Simulation summary

optB88-vdW//rev-vdW-DF2 gives the SiH2Cl2* → SiH2Cl* + Cl* step on Si-terminated TaSi2(10-12) at a N(CH3)2 precoverage of 3.9 nm⁻² (1.53 nm² of surface per periodic cell) (remark: the same calculation in rev-vdW-DF2 missed its lab check on clean surfaces' barriers; the layer rearranges into a higher form than its reference, and a lower one may exist; it binds differently on the clean surface; further bonds break past the saddle) a ΔETS relative to the clean surface (gas-phase reference for both) of 0.92 eV.

HSE06 predicts that the Ta–Ga complex (Ta_Hf–Ga_Hf) in ordered Hf0.5Zr0.5O2 (Pc, No. 7) (polar orthorhombic phase, Hf and Zr in alternate (001) planes, charge +1, spin 1/2, about C1 symmetry, nucleus: O with 2 Hf at 2.03 to 2.23 Å and 1 Zr at 2.15 Å, 2.61 Å from the atom with the most spin) (remark: a lower, rearranged state exists) has a p-orbital spin population in the atom's PAW sphere of 0.069 electrons.

PBEsol predicts that the band of the Mo-N stretch of NH2 bonded to Mo and N (mixed with the skeletal bend at NH bonded to two Mo and N; one mode per cell) at the reacting site after the step N2H4 → NHNH2* + H* (N2H4 dissociates at a bond to H) on Mo(110), with half a layer of O in threefold hollows (2×1) (1.1 nm² cell) (remark: such values missed their lab check in r2SCAN+rVV10; the product may have lower forms) has a band position (harmonic approximation) of 411 cm-1.

r²SCAN+rVV10 predicts that a short-circuited Ru(0001)/ZrO2(111)/Ru(0001) capacitor with a polar Pca2_1 film (6 cation planes thick, hcp Ru strained to fit the film, abrupt single-domain model, polarization counted from cubic fluorite, polarized from bottom to top, with one O vacancy just above cation plane 1 from the bottom (by its place in the cubic fluorite), on a site that is fourfold in the bulk, one per 46 Å², neutral cell, planes counted from the interface that the polarization points away from) (remark: not checked against measurements) has an average Bader charge of the cations in cation plane 1 of 2.50 e, an average Bader charge of the cations in cation plane 2 of 2.67 e, an average Bader charge of the cations in cation plane 3 of 2.68 e, an average Bader charge of the cations in cation plane 4 of 2.68 e, an average Bader charge of the cations in cation plane 5 of 2.68 e and an average Bader charge of the cations in cation plane 6 of 2.52 e.

DD-r²SCAN gives the Li–Li complex (Li_i–Li_Ga) in gallium mononitride (most stable geometry for each charge state) (remark: not checked against measurements) an acceptor ionization energy (0/1-) of 0.86 eV, a shift per unit pressure of the (0/-1) defect level measured from the valence band edge, ET − EV of -12 meV/GPa and a pressure dependence of the (0/-1) level depth below EC, d(EC − ET)/dP of 49 meV/GPa.

r²SCAN+rVV10 gives an F atom (bonded to In of the surface) of reacted ClF3 (split into ClF2 (on In and O) and F (on In)) on In2O3(111) (bixbyite, clean surface) (0.56 nm⁻² coverage) (remark: other products may be lower) a r(F_ads–In_surf) of 2.10 angstrom and a z − z(top heavy atom of the adsorbate-free surface) of 0.8 angstrom.

PBEsol gives an uncharged 180° domain wall in an SnS-type monolayer of Ge2STe (Ge and S above, Ge and Te below) (wall begun between two rows, 2 walls / 10 cells) (remark: not checked against measurements; the wall may be at a saddle, and functionals differ widely) a domain wall energy (negative if stripe domains are favored) of 56.36 meV/Å, a wall width (steepest-slope definition, between rows) of 4.4 angstrom and a peak polar displacement between the walls normalised to that of the uniformly polarised layer of 0.99.

LAK on r²SCAN geometries gives an O atom (bonded to 4 In; to 5 In without the defect; 2.83 Å from the defect) at an O vacancy (charge 0; the missing O was bonded to 3 In and 1 Ga; nearest metals Ga at 1.6 Å, In at 2.0 Å, In at 2.3 Å, In at 2.7 Å and Ga at 3.4 Å) in amorphous In-Ga oxide (In:Ga = 3:1) (remark: such values missed their lab check; a learned potential made the glass; it may ionize in a larger cell) an oxygen-17 quadrupolar coupling C_Q of -1.82 MHz.